When Sr2Pd4InAs3 (P-4m2, No. 115) is calculated with DFT-r2SCAN, the DOS at the Fermi level is 0.54 per eV per atom. We ran r2SCAN+rVV10 on La4BiSb2As (P2/m) and found that its DOS at the Fermi level is 0.062 per eV per atom. When Sc2CoIn (P4/mmm, No. 123) is calculated with DFT-r2SCAN, the DOS at the Fermi level is 0.44 per eV per atom. When La3CSe2 (C2/c, No. 15) is calculated with r2SCAN+rVV10, the DOS at the Fermi level is 0.34 per eV per atom. When MgPd2Al (Fm-3m, No. 225) is calculated with DFT-r2SCAN, the DOS at the Fermi level is 0.36 per eV per atom. When La2PdCu3Sn4 (P-4m2) is calculated with DFT-r2SCAN, the DOS at the Fermi level is 0.43 per eV per atom. When CuPdSe4 (C2/m, No. 12) is calculated with DFT-r2SCAN, the DOS at the Fermi level is 0.37 per eV per atom. We ran DFT-r2SCAN on Y6In2ON (Fm-3m) and found that its DOS at the Fermi level is 0.46 per eV per atom. We ran DFT-r2SCAN on Li2AgAl (F-43m) and found that its DOS at the Fermi level is 0.31 per eV per atom. When tetragonal Mn2NiGa (I-4m2, No. 119) is calculated with DFT-r2SCAN, the DOS at the Fermi level is 0.64 per eV per atom. When Ca2AgGa3Al4 (P-4m2, No. 115) is calculated with DFT-r2SCAN, the DOS at the Fermi level is 0.21 per eV per atom. We ran r2SCAN+rVV10 on Y6IrSb2 (P-62m, No. 189) and found that its DOS at the Fermi level is 0.43 per eV per atom. We ran DFT-r2SCAN on hexagonal ZrRuAs and found that its DOS at the Fermi level is 0.79 per eV per atom. When Sr2AuAl6Si4 (R-3m) is calculated with DFT-r2SCAN, the DOS at the Fermi level is 0.13 per eV per atom. When Ca3YMn4O12 (Pm) is calculated with r2SCAN+U, the DOS at the Fermi level is 0.11 per eV per atom. We ran DFT-r2SCAN on hexagonal rhodium monoboride and found that its DOS at the Fermi level is 0.13 per eV per atom.